1. (11-20) B2PSb surface (#160), 5.2 Å film: PET-OMat-S (machine-learned potential) surface energy 1.11 J/m2
2. (11-20) Hf2Ni4ZnAl surface (#164), 10.1 Å film: PBEsol surface energy 2.18 J/m2